DFT results

[PBEsol] TiN(001)/a-HfO2/TiN(001) stack with an interstitial O, electrode side of interface 1, 3.2 Å from the interface, 8.6×10¹³ /cm² (remark: one site in one model): Bader effective charge of the O atom (negative = electrons gained) = -1.11 e
[HSE06] O on B's site beside an adatom of H in free-standing monolayer h-BN (remark: the same atoms are lower as another defect; such sites, shapes and spins missed their lab check): Bader charge on O (q = -1) = -0.44 e, minimum H–N distance for defect charge -1 = 1.05 Å, Bader charge on H (q = -1) = 0.52 e, total spin magnetization for charge state -2 = 0.0 μ_B, minimum O–N distance for defect charge -2 = 1.35 Å, Bader charge on O (q = -2) = -0.75 e
[PBEsol] O on C's site in a stack of amorphous HfO2 between Ti3AlC(001) electrodes, N = 7.2×10¹³ cm⁻², inside the electrode at 2.0 Å from interface 1, first shell of 6 Ti (remark: one site in one model): Bader effective charge of the O atom (negative = electrons gained) = -1.51 e